With r2SCAN+D3(BJ), we obtain for MoN₂Zr (P3̄m1) an enthalpy of formation of -1.00 eV atom⁻¹.
With WC, we obtain for IrCoAgAl (F-43m) an enthalpy of formation of 0.03 eV atom⁻¹.
Calculations on LiNaNb₂Se₆ (R3) with PBEsol yield an enthalpy of formation of -0.76 eV atom⁻¹.
With PBEsol, we obtain for Mo₂Rh (Fm3̄m) an enthalpy of formation of 0.81 eV atom⁻¹.